Formula & Symmetry & System & Method & Density of states within about 0.4 eV of the Fermi level [states/eV per atom] \\
\hline
NbRh & P4/mmm & Bi replacing Nb, on 1 of 16 sublattice sites & SG4 & 0.813 \\